DFT results

PBEsol ΔSCF on r2SCAN+rVV10 geometries predicts that a surface Ni atom (bonded to H and 5 Si, and to Si of the adsorbate; 0.2 Å above the adsorbate-free surface's top heavy atom) beside reacted SiH3Cl (split into SiH3 (on Ni and Si) and Cl (on Si)) on clean NiSi(010) surface (indexed in Pnma with b as the shortest axis) (θ = 0.89 nm⁻²) (remark: its lab check passed, but had no case like this; the thin slab distorts; the surface is metastable, as it has a lower form; other products may be lower) has a Ni 2p3/2 BE shift from the substrate signal of -0.50 eV.